Q: What does transition-state theory on HSE06-D3(BJ)//r2SCAN+rVV10 with a ωB97M-V cluster correction give for the etch step (*O)3SiF + HCl(g) → (*O)2SiClF + *OH (HCl breaking the Si-O back bond) on amorphous SiO2 surface with 1.4 free OH/nm² (Si site with initial bond lengths Si-F 1.58 Å and Si-O 1.62, 1.64, 1.66 Å, breaking the 1.66 Å bond, 1.45 nm² cell) (remark: r2SCAN+rVV10 missed its lab check on barriers; one patch of a glass that a learned potential made; one site of one small amorphous model; the surface is metastable, as it has a lower form)?
A: The log10 of the rate of crossing the barrier in s⁻¹ (from the gas at 1 Torr, per free site, 25 °C) is -9.6, the log10 of the rate of crossing the barrier in s⁻¹ (from the gas at 1 Torr, per free site, 250 °C) is -4.5, the log10 of the rate of crossing the barrier in s⁻¹ (from the gas at 1 Torr, per free site, 600 °C) is -1.7, the log10 of the rate constant of crossing the barrier in s⁻¹ (from the adsorbed state, 25 °C) is -4.8, the log10 of the rate constant of crossing the barrier in s⁻¹ (from the adsorbed state, 250 °C) is 2.1 and the log10 of the rate constant of crossing the barrier in s⁻¹ (from the adsorbed state, 600 °C) is 5.8.